Calculated properties

With r²SCAN + T-matrix and Boltzmann transport, we obtain for S on C's site in 3C-SiC (F-43m) (charge +2, no free-carrier scattering, 1e20 defects/cm³) (remark: this method missed its lab check on dopants that give free carriers; the defect's scattering is probably a little low; may not be converged in the phonon mesh) a 200 K lattice thermal conductivity of 527 W/(m·K), a 400 K lattice thermal conductivity of 233 W/(m·K) and a 600 K lattice thermal conductivity of 155 W/(m·K).